Calculated properties

Formula  Case  Functional  Remark  Result
a-InGaZnO₄ (cooling rate 270 K/ps)  Zn atom (neighbours O at 1.90, 1.97 and 2.10 Å; H at 1.62 Å; nearest metal Zn at 2.83 Å; 1.62 Å from the defect) at an O vacancy holding two H (charge 0; as two H on metals; the missing O was bonded to 3 Zn; nearest metals Zn at 1.6 Å, Zn at 2.1 Å, Zn at 2.3 Å, Zn at 3.1 Å and In at 3.7 Å)  r2SCAN ΔSCF  not checked against measurements; a learned potential made the glass  ΔEB(Zn 2p) with respect to the pristine-film Zn average 0.10 eV
amorphous In-Ga-Zn-O (In:Ga:Zn = 1:3:6)  Zn atom (with a share of the trapped electrons; neighbours O at 1.94, 1.94 and 2.37 Å; nearest metal Ga at 2.36 Å; 1.82 Å from the defect) at an O vacancy holding one H (charge -1; as H on metal; the missing O was bonded to 2 Ga and 2 Zn; nearest metals Ga at 1.3 Å, Zn at 1.8 Å, Zn at 2.0 Å, Zn at 3.1 Å and Ga at 3.6 Å)  HSE06 ΔSCF on r2SCAN geometries  not checked against measurements; a learned potential made the glass; metals trap two of the electrons, and in HSE06 such forms are almost never as stable as charge +1; includes a lasting rearrangement of the glass; without the cell's charged background, about 0.2 eV higher per unit of positive charge  ΔEB(Zn 2p) with respect to the pristine-film Zn average 0.33 eV
amorphous In-Ga-Zn-O (In:Ga:Zn = 2:1:2)  Zn atom (with a share of the trapped electrons; neighbours O at 1.97, 1.99 and 2.43 Å; nearest metal Zn at 2.42 Å; 3.52 Å from the defect) at interstitial H (charge -1; as a hydroxyl; nearest metals Zn at 2.6 Å, In at 2.7 Å, In at 2.7 Å, In at 2.8 Å and Zn at 3.0 Å)  r2SCAN ΔSCF  not checked against measurements; a learned potential made the glass; metals trap two of the electrons, and in HSE06 such forms are almost never as stable as charge +1; includes a lasting rearrangement of the glass; without the cell's charged background, about 0.2 eV higher per unit of positive charge  ΔEB(Zn 2p) with respect to the pristine-film Zn average 0.27 eV
B4 ZnO  Cu replacing Zn paired with Si replacing Zn, charge +1, atom: Zn with 4 O at 1.98 to 2.00 Å and 1 Cu at 2.70 Å, 2.7 Å from the defect  r2SCAN ΔSCF  such values missed their lab check, which had only other elements  Zn 2p core-level shift relative to the perfect crystal 0.23 eV; initial-state component of the zinc 2p XPS chemical shift, referenced to the defect-free host 0.31 eV; screening contribution to the Zn 2p binding-energy shift with respect to the pristine crystal -0.08 eV
amorphous oxide of In and Zn in the atomic ratio 1:3  Zn atom (neighbours O at 2.01, 2.13, 2.15, 2.26 and 2.34 Å; H at 1.71 Å; nearest metal Zn at 2.82 Å; 1.71 Å from the defect) at interstitial H (charge -1; as H on metal; nearest metals Zn at 1.7 Å, Zn at 1.7 Å, In at 2.6 Å, Zn at 2.8 Å and Zn at 3.0 Å)  r2SCAN ΔSCF  not checked against measurements; a learned potential made the glass; usually not the lowest form at this charge; includes a lasting rearrangement of the glass; without the cell's charged background, about 0.2 eV higher per unit of positive charge  ΔEB(Zn 2p) with respect to the pristine-film Zn average -0.20 eV
amorphous In-Ga-Zn-O (In:Ga:Zn = 1:1:2)  nearest metal to an H on metal at an O vacancy holding two H (charge 0)  HSE06 ΔSCF on r2SCAN geometries  not checked against measurements; a learned potential made the glass; some sites include a lasting rearrangement of the glass  ΔBE(Zn 2p) relative to the Zn mean in the defect-free film (max of 4 Zn sites) 0.51 eV; site-to-site variation (1σ) in the Zn 2p core-level shift across the 4 sites where the atom in question is Zn 0.48 eV
amorphous In-Ga-Zn oxide (In:Ga:Zn = 1:2:1)  Zn atom (neighbours O at 1.98, 1.99, 2.16, 2.22 and 2.34 Å; nearest metal Ga at 3.22 Å; 2.44 Å from the defect) at interstitial H (charge +1; as a hydroxyl; nearest metals Ga at 2.4 Å, Ga at 2.4 Å, Zn at 2.4 Å, Ga at 2.7 Å and Zn at 2.9 Å)  HSE06 ΔSCF on r2SCAN geometries  not checked against measurements; a learned potential made the glass; without the cell's charged background, about 0.2 eV higher per unit of positive charge  ΔEB(Zn 2p) with respect to the pristine-film Zn average 0.41 eV
amorphous In-Ga-Zn-O (In:Ga:Zn = 3:1:2)  Zn atom (neighbours O at 2.00, 2.01 and 2.02 Å; H at 1.66 Å; nearest metal Ga at 3.06 Å; 1.66 Å from the defect) at an O vacancy holding one H (charge +1; as H on metal; the missing O was bonded to 3 In and 1 Zn; nearest metals Zn at 1.8 Å, In at 2.1 Å, In at 2.5 Å, In at 2.6 Å and Zn at 3.6 Å)  HSE06 ΔSCF on r2SCAN geometries  not checked against measurements; a learned potential made the glass; without the cell's charged background, about 0.2 eV higher per unit of positive charge  ΔEB(Zn 2p) with respect to the pristine-film Zn average 0.15 eV